DFT results

crystal	system	theory	remark	result
hydroxylated w-ZnO(0001) with a bridging OH coverage of 5.6 nm⁻²	Si atom (in C4H13N2Si; bonded to H and 2 N, and to O of the surface) of the adsorbed product of the step O-H* + SiH(NMe2)3 → O-SiH(NMe2)2* + HNMe2, θ = 0.92 nm⁻²	PBEsol ΔSCF on r2SCAN+rVV10 geometries	not checked against measurements; the slab has an unscreened polarization field; the product may have lower forms	core-level Si 2p3/2 binding-energy shift (relative to Si bonded to H and 3 N in gaseous SiH(NMe2)3) -1.58 eV
bare Cu2O(111) surface	Si atom (in C8H21N2Si; bonded to H and 2 N, and to O of the surface) of reacted SiH2(NHtBu)2 (split into C8H21N2Si (on Cu and O) and OH (with O from the slab, with no bond to the surface)), θ = 0.81 nm⁻²	PBEsol ΔSCF on r2SCAN+rVV10 geometries	not checked against measurements; another termination may be more stable; the surface is metastable, as it has a lower form; includes a rearrangement of the slab; other products may be lower	core-level Si 2p3/2 binding-energy shift (relative to Si bonded to 2 H and 2 N in gaseous SiH2(NHtBu)2) 0.59 eV
bare Si0.5Ge0.5(100), with buckled dimers (p(2×2))	Si atom (in ClH2Si; bonded to 2 H and Cl, and to Ge of the surface) of reacted SiH2Cl2 (split into ClH2Si (on Ge) and Cl (on Si)), coverage 0.82 per nm²	PBEsol ΔSCF on r2SCAN+rVV10 geometries	not checked against measurements; one random arrangement of the alloy; other products may be lower	core-level Si 2p3/2 binding-energy shift (relative to Si bonded to 2 H and 2 Cl in gaseous SiH2Cl2) -2.91 eV
(101)-oriented α-cristobalite SiO2 with a single-silanol surface concentration of 4.9 × 10¹⁴ cm⁻²	Si atom (in C6H18SbSi2Sn; bonded to 3 C and Sb; one of 2 alike) of the adsorbed product of the step O-SnCl* + Sb(SiMe3)3 → O-Sn(Sb(SiMe3)2)* + SiMe3Cl (earlier: SnCl2 binds at O-H and loses Cl as HCl), θ = 0.61 nm⁻²	r2SCAN ΔSCF on r2SCAN+rVV10 geometries	not checked against measurements; the product may have lower forms; less sure, as electrons probably drifted into a level that the hole pulls down	core-level Si 2p3/2 binding-energy shift (relative to Si bonded to 3 C and Sb in gaseous Sb(SiMe3)3) -0.19 eV; final-state (screening) part of the Si 2p3/2 shift (relative to Si bonded to 3 C and Sb in gaseous Sb(SiMe3)3) -0.52 eV
bare W(110)	Si atom (bonded to N and 3 C) of intact adsorbed SiMe3(NEt2), coverage 0.88 per nm²	r2SCAN ΔSCF on r2SCAN+rVV10 geometries	not checked against measurements; the hole is probably overscreened in this small cell	core-level Si 2p3/2 binding-energy shift (relative to Si bonded to N and 3 C in gaseous SiMe3(NEt2), after adding the adsorbate-free surface's work function) 0.43 eV; final-state (screening) part of the Si 2p3/2 shift (relative to Si bonded to N and 3 C in gaseous SiMe3(NEt2), after adding the adsorbate-free surface's work function) -1.78 eV
bare θ-TaN(0001), ending in Ta	Si atom (in C4H12NSi; bonded to N and 2 C, and to 2 Ta of the surface) of reacted SiMe3(NMe2) (split into C4H12NSi (on Ta), CH2 (on Ta) and H (on Ta)), coverage 1.12 per nm²	r2SCAN ΔSCF on r2SCAN+rVV10 geometries	not checked against measurements; the surface is metastable, as it has a lower form; other products may be lower	core-level Si 2p3/2 binding-energy shift (relative to Si bonded to N and 3 C in gaseous SiMe3(NMe2), after adding the adsorbate-free surface's work function) -0.59 eV; initial-state part of the Si 2p3/2 shift (relative to Si bonded to N and 3 C in gaseous SiMe3(NMe2), after adding the adsorbate-free surface's work function) 2.14 eV; final-state (screening) part of the Si 2p3/2 shift (relative to Si bonded to N and 3 C in gaseous SiMe3(NMe2), after adding the adsorbate-free surface's work function) -2.73 eV
hydroxyl-covered α-Al2O3(0001) bearing 5.1 bridging and 5.1 terminal OH per nm²	Si atom (in SiH3; bonded to 3 H, and to O of the surface) of the adsorbed product of the step O-H* + SiH3(NiPr2) → O-SiH3* + HNiPr2, θ = 0.73 nm⁻²	r2SCAN ΔSCF on r2SCAN+rVV10 geometries	not checked against measurements; the product may have lower forms	core-level Si 2p3/2 binding-energy shift (relative to Si bonded to 3 H and N in gaseous SiH3(NiPr2)) 0.15 eV; initial-state part of the Si 2p3/2 shift (relative to Si bonded to 3 H and N in gaseous SiH3(NiPr2)) 0.58 eV; final-state (screening) part of the Si 2p3/2 shift (relative to Si bonded to 3 H and N in gaseous SiH3(NiPr2)) -0.43 eV
bare C54-TiSi2(001)	Si atom (in C2H6ClSi; bonded to 2 C and Cl, and to Si of the surface) of reacted SiMe2Cl2 (split into C2H6ClSi (on Si and Ti) and Cl (on Ti)), coverage 0.64 per nm²	RPBE ΔSCF on r2SCAN+rVV10 geometries	not checked against measurements; the thin slab distorts; the surface is metastable, as it has a lower form; other products may be lower	core-level Si 2p3/2 binding-energy shift (relative to Si bonded to 2 C and 2 Cl in gaseous SiMe2Cl2, after adding the adsorbate-free surface's work function) -3.39 eV